First-principles data

| Compound | Symmetry | System | Functional | Result |
|---|---|---|---|---|
| Rh | Fm-3m | Ge on Rh's site at the 1/2⟨110⟩ 60° dislocation, Burgers vector 1/2⟨110⟩, line along ⟨110⟩, glide plane (111), one defect per 8.0 Å of line | DFT (PBEsol) | distance from Ge to its nearest atom (in the bulk) 2.66 Å; Löwdin charge of Ge (in the bulk) -0.36 e |
| silicon | Fd-3m | Si-site Ge impurity at the 90-degree Shockley partial dislocation, Burgers vector 1/6⟨112⟩, line along ⟨110⟩, glide plane (111), core structure: glide set, with the double-period reconstruction, one defect per 15.4 Å of line | DFT (r2SCAN) | distance from Ge to its nearest atom (in the bulk, charge 0) 2.39 Å; Löwdin charge of Ge (in the bulk, charge 0) -0.08 e; relaxation volume (in the bulk, charge 0) 2.2 Å³ |